{"compound": "cubic Na11Bi4", "space_group": "P-43m, #215", "method": "DFT (r2SCAN)", "formation energy per atom [eV/atom]": -0.46}
{"compound": "tetragonal Pd2PbSn3", "space_group": "P-4m2, #115", "method": "DFT (r2SCAN)", "net spin moment [μB/atom]": 0.00}
{"compound": "monoclinic MnCrO2(OH)2", "space_group": "P21/c, #14", "method": "r²SCAN+U", "formation energy per atom [eV/atom]": -1.78}
{"compound": "triclinic Na2Sr2W3O12", "space_group": "P1, #1", "method": "hybrid DFT (HSE06)", "calculated VBM–CBM gap [eV]": 5.79}